Relaxed structures from a DFT study of interstitial Li at the Ga core of the Lomer edge dislocation in GaAs (F-43m)

They can include metastable forms and reference structures, such as a clean host or a free molecule. Learned potentials proposed many of the starting structures, and made any amorphous part.

The defect in the dipole's cell (As280Ga280Li, charge +2, net moment 0.4 μB), relaxed in r2SCAN:
561
Lattice="19.9079 -20.1493 -2.0116 19.9108 20.1493 1.9971 0 0 16.0337" pbc="T T T"
Ga 19.94 -18.004 -0.009
As 22.033 -16.562 -0.01
As 18.068 -16.508 -0.009
Ga 24.433 -12.281 -0.012
Ga 20.443 -12.249 -0.01
Ga 16.55 -12.139 -0.008
Ga 12.634 -11.975 -0.007
As 26.512 -10.883 -0.012
As 18.535 -10.751 -0.009
As 22.456 -10.812 -0.011
As 10.617 -10.67 -0.006
As 14.641 -10.674 -0.009
Ga 8.624 -6.676 -0.004
Ga 12.602 -6.677 -0.008
Ga 16.506 -6.563 -0.008
Ga 20.38 -6.478 -0.01
Ga 24.386 -6.469 -0.011
Ga 28.472 -6.377 -0.011
Ga 32.58 -6.377 -0.012
As 10.615 -5.368 -0.009
As 6.721 -5.225 -0.003
As 14.508 -5.224 -0.006
As 18.365 -5.039 -0.01
As 22.326 -5.028 -0.009
As 26.362 -4.974 -0.011
As 34.69 -4.975 -0.013
As 30.526 -4.854 -0.012
Ga 9.395 -1.232 -0.009
Ga 11.828 -1.233 -0.007
Ga 5.531 -0.827 -0.008
Ga 15.692 -0.826 -0.012
Ga 1.526 -0.746 -0.002
Ga 19.704 -0.745 -0.008
Ga 23.738 -0.699 -0.009
Ga 37.315 -0.699 -0.015
Ga 27.826 -0.619 -0.01
Ga 33.228 -0.619 -0.013
As 19.546 -19.403 1.996
Ga 18.29 -15.094 1.995
Ga 22.254 -15.14 1.994
As 20.327 -13.67 1.994
As 24.342 -13.733 1.993
As 16.477 -13.514 1.996
Ga 18.539 -9.36 1.995
Ga 22.462 -9.367 1.994
Ga 26.505 -9.392 1.993
Ga 30.526 -9.397 1.993
Ga 10.615 -9.33 1.999
Ga 14.634 -9.331 1.996
As 8.605 -8.016 2.001
As 12.627 -8.016 1.997
As 16.585 -7.931 1.996
As 20.478 -7.9 1.995
As 24.469 -7.929 1.994
As 28.514 -7.874 1.993
Ga 10.61 -4.046 1.996
Ga 6.83 -3.872 2.005
Ga 14.392 -3.871 2.001
Ga 18.175 -3.633 1.995
Ga 22.142 -3.599 1.995
Ga 26.229 -3.52 1.994
Ga 34.824 -3.52 1.992
Ga 30.528 -3.36 1.993
As 8.787 -2.525 1.986
As 12.436 -2.525 1.991
As 5.107 -2.224 1.993
As 16.119 -2.222 1.99
As 20.057 -2.149 1.996
As 24.066 -2.117 1.995
As 36.985 -2.117 1.99
As 28.228 -2.021 1.994
As 32.825 -2.021 1.991
Ga 8.119 1.914 1.977
Ga 13.105 1.913 1.979
Ga 4.034 2.096 1.998
Ga 17.194 2.094 1.995
Ga 21.2 2.144 1.996
Ga 25.135 2.206 1.996
Ga 35.919 2.208 1.989
Ga 28.795 2.685 1.993
Ga 32.26 2.685 1.992
As 10.615 3.118 1.997
As 6.212 3.481 2
As 15.016 3.476 2.001
As 19.107 3.584 1.999
As 23.074 3.639 1.998
As 26.773 3.937 1.994
As 34.282 3.938 1.991
As 30.527 4.283 1.992
Ga 8.602 7.728 1.999
Ga 12.632 7.727 1.999
Ga 16.707 7.866 1.999
Ga 20.699 7.898 1.998
Ga 24.593 8.009 1.996
Ga 28.51 8.174 1.993
As 10.617 9.246 2
As 14.63 9.265 1.999
As 18.686 9.334 1.999
As 22.607 9.396 1.997
As 26.503 9.474 1.995
Ga 24.634 13.584 1.997
Ga 16.758 13.679 1.999
Ga 20.762 13.669 1.998
As 18.816 15.121 1.997
As 22.776 15.108 1.995
Ga 19.941 -18.004 4.001
As 22.033 -16.562 3.999
As 18.068 -16.508 3.999
Ga 24.433 -12.281 3.999
Ga 20.443 -12.249 3.999
Ga 16.55 -12.139 4.001
Ga 12.634 -11.975 4.002
As 26.512 -10.883 3.998
As 18.535 -10.751 4
As 22.456 -10.811 3.998
As 10.617 -10.67 4.004
As 14.641 -10.674 4.001
Ga 8.625 -6.679 4.006
Ga 12.601 -6.679 4.002
Ga 16.51 -6.567 4.001
Ga 20.381 -6.479 3.999
Ga 24.387 -6.47 3.998
Ga 28.473 -6.377 3.998
Ga 32.58 -6.378 3.997
As 10.615 -5.368 4.005
As 6.718 -5.23 4.006
As 14.51 -5.229 4.003
As 18.366 -5.04 4
As 22.327 -5.028 3.999
As 26.362 -4.974 3.998
As 34.69 -4.975 3.996
As 30.526 -4.854 3.997
Ga 9.363 -1.293 4.004
Ga 11.857 -1.291 4.006
Ga 5.503 -0.855 4.006
Ga 15.718 -0.852 4.002
Ga 1.524 -0.748 4.007
Ga 19.705 -0.747 4.001
Ga 23.738 -0.699 4
Ga 37.315 -0.699 3.994
Ga 27.826 -0.619 3.998
Ga 33.228 -0.619 3.996
As 7.734 0.529 4.005
As 13.491 0.528 4.006
As 3.665 0.698 4.006
As 17.563 0.696 4.003
As 21.594 0.746 4.001
As 25.629 0.82 4
As 35.425 0.821 3.994
Li 10.596 1.234 4.003
As 29.284 1.348 3.997
As 31.77 1.349 3.996
Ga 10.616 4.669 4.004
Ga 6.397 4.921 4.005
Ga 14.833 4.918 4.005
Ga 18.886 5.006 4.003
Ga 22.852 5.053 4.002
Ga 26.681 5.309 3.998
Ga 34.374 5.309 3.995
Ga 30.528 5.581 3.996
As 8.576 6.221 4.005
As 12.657 6.221 4.005
As 16.798 6.412 4.005
As 20.815 6.476 4.003
As 24.667 6.634 4
As 28.518 6.842 3.998
As 32.537 6.842 3.995
Ga 14.638 10.756 4.004
Ga 18.68 10.779 4.004
Ga 22.603 10.787 4.001
Ga 26.508 10.817 4
As 16.674 12.218 4.003
As 20.663 12.247 4.002
As 24.557 12.216 4
As 12.63 12.274 4.004
Ga 22.962 16.514 4
Ga 19 16.55 4.002
As 21.083 18 3.999
As 19.546 -19.403 6.005
Ga 18.291 -15.094 6.004
Ga 22.255 -15.14 6.004
As 20.327 -13.67 6.003
As 24.344 -13.735 6.003
As 16.477 -13.514 6.005
Ga 18.539 -9.36 6.005
Ga 22.462 -9.367 6.003
Ga 26.505 -9.392 6.003
Ga 30.526 -9.398 6.003
Ga 10.615 -9.33 6.008
Ga 14.634 -9.331 6.005
As 8.605 -8.016 6.012
As 12.627 -8.016 6.007
As 16.585 -7.931 6.006
As 20.478 -7.9 6.004
As 24.469 -7.929 6.003
As 28.514 -7.874 6.002
Ga 10.61 -4.047 6.013
Ga 6.831 -3.872 6.009
Ga 14.392 -3.871 6.004
Ga 18.175 -3.633 6.005
Ga 22.142 -3.599 6.004
Ga 26.229 -3.52 6.002
Ga 34.824 -3.52 6
Ga 30.528 -3.36 6.001
As 8.787 -2.525 6.021
As 12.436 -2.526 6.023
As 5.107 -2.224 6.02
As 16.119 -2.222 6.016
As 20.057 -2.149 6.006
As 24.066 -2.117 6.004
As 36.985 -2.117 5.999
As 28.228 -2.021 6.002
As 32.825 -2.021 6
Ga 8.12 1.915 6.032
Ga 13.104 1.913 6.031
Ga 4.034 2.096 6.015
Ga 17.194 2.094 6.011
Ga 21.2 2.144 6.006
Ga 25.135 2.206 6.005
Ga 35.919 2.208 5.998
Ga 28.795 2.685 6.001
Ga 32.26 2.685 6
As 10.615 3.119 6.013
As 6.213 3.481 6.009
As 15.016 3.476 6.011
As 19.107 3.584 6.008
As 23.074 3.639 6.006
As 26.773 3.937 6.003
As 34.281 3.938 5.999
As 30.527 4.283 6.001
Ga 8.602 7.728 6.01
Ga 12.632 7.727 6.01
Ga 16.707 7.866 6.01
Ga 20.699 7.898 6.008
Ga 24.593 8.009 6.005
Ga 28.51 8.174 6.002
As 10.617 9.246 6.009
As 14.63 9.265 6.009
As 18.686 9.334 6.009
As 22.607 9.396 6.006
As 26.503 9.474 6.004
Ga 24.63 13.58 6.005
Ga 16.757 13.678 6.008
Ga 20.761 13.668 6.007
As 18.815 15.12 6.006
As 22.775 15.107 6.005
Ga 19.944 -18.003 8.009
As 22.038 -16.564 8.007
As 18.07 -16.509 8.008
Ga 24.433 -12.282 8.008
Ga 20.443 -12.249 8.008
Ga 16.55 -12.139 8.009
Ga 12.634 -11.975 8.011
As 26.513 -10.885 8.006
As 18.535 -10.751 8.009
As 22.456 -10.812 8.007
As 10.617 -10.67 8.013
As 14.641 -10.674 8.01
Ga 8.624 -6.677 8.016
Ga 12.602 -6.676 8.012
Ga 16.506 -6.563 8.009
Ga 20.38 -6.478 8.008
Ga 24.386 -6.469 8.007
Ga 28.472 -6.377 8.006
Ga 32.58 -6.378 8.006
As 10.615 -5.368 8.019
As 6.721 -5.224 8.016
As 14.508 -5.223 8.012
As 18.365 -5.039 8.011
As 22.326 -5.028 8.008
As 26.362 -4.974 8.007
As 34.69 -4.975 8.005
As 30.526 -4.854 8.006
Ga 9.395 -1.232 8.018
Ga 11.829 -1.234 8.019
Ga 5.533 -0.826 8.021
Ga 15.692 -0.826 8.017
Ga 1.526 -0.746 8.017
Ga 19.704 -0.745 8.01
Ga 23.738 -0.699 8.008
Ga 37.315 -0.699 8.003
Ga 27.826 -0.619 8.007
Ga 33.228 -0.619 8.004
As 7.735 0.521 8.024
As 13.492 0.519 8.025
As 3.664 0.694 8.017
As 17.565 0.692 8.014
As 21.595 0.746 8.01
As 25.629 0.82 8.009
As 35.425 0.821 8.002
As 29.284 1.348 8.005
As 31.77 1.349 8.005
Ga 6.397 4.916 8.022
Ga 14.832 4.912 8.021
Ga 18.884 5.006 8.013
Ga 22.852 5.053 8.011
Ga 26.681 5.308 8.007
Ga 34.374 5.309 8.003
Ga 30.528 5.581 8.005
As 8.579 6.214 8.012
As 12.653 6.214 8.012
As 16.796 6.41 8.014
As 20.814 6.475 8.012
As 24.666 6.634 8.009
As 28.518 6.842 8.007
As 32.537 6.842 8.004
Ga 14.639 10.756 8.014
Ga 18.681 10.779 8.013
Ga 22.603 10.787 8.011
Ga 26.508 10.817 8.009
As 16.674 12.218 8.012
As 20.663 12.247 8.011
As 24.557 12.216 8.01
As 12.63 12.274 8.013
Ga 22.962 16.514 8.011
Ga 19 16.55 8.011
As 21.083 18 8.01
Ga 10.616 4.653 8.051
As 19.547 -19.403 10.013
Ga 18.291 -15.094 10.012
Ga 22.256 -15.14 10.011
As 20.328 -13.671 10.011
As 24.345 -13.737 10.01
As 16.477 -13.515 10.013
Ga 18.538 -9.359 10.013
Ga 22.462 -9.367 10.011
Ga 26.505 -9.393 10.01
Ga 30.526 -9.399 10.01
Ga 10.616 -9.329 10.017
Ga 14.634 -9.33 10.014
As 8.605 -8.015 10.021
As 12.627 -8.015 10.016
As 16.584 -7.929 10.014
As 20.478 -7.899 10.012
As 24.469 -7.93 10.011
As 28.514 -7.875 10.01
Ga 10.609 -4.03 10.018
Ga 6.834 -3.862 10.019
Ga 14.389 -3.862 10.015
Ga 18.171 -3.628 10.014
Ga 22.142 -3.597 10.012
Ga 26.229 -3.519 10.011
Ga 34.825 -3.52 10.009
Ga 30.528 -3.36 10.01
As 8.785 -2.513 10.016
As 12.439 -2.514 10.02
As 5.108 -2.217 10.022
As 16.118 -2.216 10.018
As 20.057 -2.148 10.014
As 24.066 -2.116 10.012
As 36.985 -2.117 10.007
As 28.228 -2.021 10.011
As 32.825 -2.021 10.008
Ga 8.173 1.914 10.023
Ga 13.052 1.912 10.023
Ga 4.045 2.098 10.021
Ga 17.184 2.096 10.017
Ga 21.197 2.145 10.014
Ga 25.134 2.206 10.013
Ga 35.92 2.208 10.006
Ga 28.794 2.685 10.01
Ga 32.26 2.685 10.009
As 10.614 3.098 10.024
As 6.234 3.467 10.019
As 14.995 3.463 10.02
As 19.101 3.582 10.017
As 23.073 3.638 10.015
As 26.772 3.937 10.011
As 34.282 3.938 10.008
As 30.527 4.283 10.009
Ga 8.602 7.723 10.02
Ga 12.631 7.722 10.02
Ga 16.707 7.865 10.018
Ga 20.699 7.898 10.016
Ga 24.593 8.009 10.013
Ga 28.51 8.174 10.011
As 10.617 9.243 10.017
As 14.629 9.263 10.017
As 18.686 9.334 10.017
As 22.607 9.396 10.015
As 26.503 9.474 10.013
Ga 24.634 13.584 10.014
Ga 16.758 13.679 10.016
Ga 20.762 13.669 10.016
As 18.816 15.121 10.015
As 22.776 15.108 10.016
Ga 19.944 -18.003 12.016
As 22.038 -16.564 12.015
As 18.07 -16.509 12.016
Ga 24.434 -12.282 12.013
Ga 20.443 -12.248 12.015
Ga 16.55 -12.139 12.017
Ga 12.634 -11.975 12.019
As 26.513 -10.885 12.015
As 18.535 -10.751 12.017
As 22.456 -10.812 12.014
As 10.617 -10.67 12.02
As 14.641 -10.675 12.017
Ga 8.626 -6.672 12.023
Ga 12.601 -6.672 12.018
Ga 16.506 -6.562 12.017
Ga 20.379 -6.477 12.016
Ga 24.386 -6.469 12.015
Ga 28.472 -6.377 12.014
Ga 32.58 -6.378 12.013
As 10.615 -5.361 12.022
As 6.721 -5.222 12.023
As 14.508 -5.222 12.02
As 18.364 -5.038 12.017
As 22.326 -5.027 12.016
As 26.362 -4.974 12.015
As 34.69 -4.975 12.013
As 30.526 -4.854 12.014
Ga 9.393 -1.237 12.021
Ga 11.828 -1.239 12.023
Ga 5.54 -0.823 12.023
Ga 15.684 -0.823 12.019
Ga 1.529 -0.744 12.024
Ga 19.701 -0.744 12.018
Ga 23.737 -0.699 12.016
Ga 37.316 -0.698 12.011
Ga 27.826 -0.619 12.015
Ga 33.229 -0.619 12.012
As 7.741 0.525 12.021
As 13.485 0.523 12.023
As 3.667 0.694 12.023
As 17.562 0.692 12.02
As 21.593 0.746 12.018
As 25.629 0.82 12.017
As 35.425 0.821 12.01
As 29.284 1.348 12.014
As 31.77 1.349 12.013
Ga 10.616 4.641 12.022
Ga 6.401 4.914 12.022
Ga 14.829 4.911 12.022
Ga 18.884 5.006 12.02
Ga 22.851 5.053 12.019
Ga 26.681 5.308 12.015
Ga 34.374 5.309 12.012
Ga 30.528 5.581 12.013
As 8.581 6.213 12.022
As 12.651 6.212 12.021
As 16.794 6.408 12.022
As 20.814 6.475 12.021
As 24.666 6.633 12.017
As 28.518 6.841 12.015
As 32.537 6.842 12.012
Ga 14.638 10.755 12.021
Ga 18.681 10.78 12.021
Ga 22.604 10.789 12.019
Ga 26.508 10.818 12.018
As 16.673 12.218 12.02
As 20.664 12.247 12.019
As 24.558 12.218 12.018
As 12.63 12.274 12.021
Ga 22.967 16.52 12.019
Ga 19.001 16.551 12.019
As 21.083 18 12.018
As 19.545 -19.403 14.021
Ga 18.291 -15.094 14.02
Ga 22.255 -15.14 14.018
As 20.327 -13.67 14.019
As 24.344 -13.735 14.017
As 16.477 -13.515 14.022
Ga 18.538 -9.359 14.021
Ga 22.462 -9.367 14.018
Ga 26.505 -9.392 14.018
Ga 30.526 -9.398 14.017
Ga 10.616 -9.329 14.024
Ga 14.634 -9.33 14.02
As 8.605 -8.015 14.026
As 12.628 -8.015 14.021
As 16.584 -7.93 14.022
As 20.478 -7.899 14.02
As 24.469 -7.929 14.019
As 28.514 -7.874 14.018
Ga 10.609 -4.03 14.025
Ga 6.834 -3.862 14.028
Ga 14.389 -3.862 14.023
Ga 18.171 -3.628 14.02
Ga 22.142 -3.598 14.02
Ga 26.229 -3.52 14.019
Ga 34.825 -3.52 14.017
Ga 30.528 -3.36 14.018
As 8.785 -2.513 14.025
As 12.439 -2.514 14.029
As 5.108 -2.218 14.024
As 16.118 -2.216 14.021
As 20.057 -2.148 14.021
As 24.066 -2.116 14.02
As 36.985 -2.117 14.015
As 28.228 -2.021 14.019
As 32.825 -2.021 14.017
Ga 8.172 1.913 14.02
Ga 13.052 1.912 14.02
Ga 4.045 2.098 14.026
Ga 17.184 2.096 14.022
Ga 21.197 2.145 14.022
Ga 25.134 2.206 14.021
Ga 35.92 2.208 14.014
Ga 28.794 2.685 14.018
Ga 32.26 2.685 14.017
As 10.615 3.098 14.02
As 6.234 3.467 14.023
As 14.995 3.463 14.025
As 19.102 3.582 14.024
As 23.073 3.638 14.023
As 26.772 3.937 14.019
As 34.282 3.938 14.016
As 30.527 4.283 14.018
Ga 8.602 7.723 14.023
Ga 12.632 7.722 14.023
Ga 16.707 7.865 14.024
Ga 20.699 7.898 14.024
Ga 24.593 8.009 14.021
Ga 28.51 8.174 14.019
As 10.617 9.243 14.026
As 14.629 9.263 14.025
As 18.686 9.334 14.025
As 22.607 9.396 14.023
As 26.503 9.474 14.021
Ga 24.635 13.586 14.022
Ga 16.758 13.679 14.024
Ga 20.763 13.67 14.023
As 18.816 15.121 14.023
As 22.776 15.109 14.022
As 7.734 0.521 16.018
As 13.492 0.519 16.02
As 3.664 0.694 16.029
As 17.565 0.692 16.026
As 21.595 0.746 16.026
As 25.629 0.82 16.025
As 35.425 0.821 16.019
As 29.284 1.348 16.022
As 31.77 1.349 16.021
Ga 10.616 4.652 15.993
Ga 6.397 4.915 16.022
Ga 14.833 4.912 16.022
Ga 18.885 5.006 16.027
Ga 22.852 5.053 16.027
Ga 26.681 5.308 16.024
Ga 34.374 5.309 16.02
Ga 30.528 5.581 16.022
As 8.579 6.214 16.031
As 12.653 6.213 16.031
As 16.796 6.41 16.029
As 20.814 6.475 16.028
As 24.666 6.634 16.025
As 28.518 6.841 16.023
As 32.537 6.842 16.02
Ga 14.639 10.757 16.028
Ga 18.681 10.78 16.028
Ga 22.604 10.789 16.027
Ga 26.508 10.818 16.024
As 16.674 12.219 16.028
As 20.664 12.247 16.027
As 24.558 12.218 16.026
As 12.63 12.274 16.029
Ga 22.967 16.52 16.025
Ga 19.001 16.551 16.027
As 21.083 18 16.025
